Calculated properties

[r2SCAN+U] RbBa2Ni2F9 in R3m: hull distance = 3 meV per atom, volumetric mass density = 5.32 g/cm³